First-principles data

Ca2TaWN5 (Cmc21), at 300 K
functional: r²SCAN
median velocity of phonons carrying heat along the worst-conducting direction: 1.4 km/s
median lifetime of heat-carrying phonons along the direction of lowest thermal conductivity: 4.7 ps